Crystal, Case, Method, Remark, Desorption energy (E_des) of the etch product [eV]
(10-14) facet of NiCl2, "reaction Ni(HCOO)2* → Ni vacancy + Ni(HCOO)2(g) at a top Ni atom (originally bonded to 5 Cl), 1.44 nm² surface cell", RPBE//r2SCAN+rVV10, not checked against measurements; another spin state is close in energy, 0.74